Computed values

| compound | space group | system | method | result |
|---|---|---|---|---|
| β-Si3N4 | P63/m, No. 176 | vanadium-for-Si substitution, charge 0, spin 1/2, about Cs symmetry | hybrid DFT (HSE06) | net spin on all the N atoms -0.01 electrons; net spin on all the Si atoms 0.04 electrons; net spin on all the V atoms 0.97 electrons |
| monoclinic ZrO2 | - | N_O–Y_Zr complex, charge +1, spin 1/2, on the O site with 3 Zr at a mean 2.09 Å, about C1 symmetry | r2SCAN on HSE06 geometries | net spin on all the N atoms 0.76 electrons; net spin on all the O atoms 0.23 electrons; net spin on all the Y atoms 0.00 electrons; net spin on all the Zr atoms 0.01 electrons |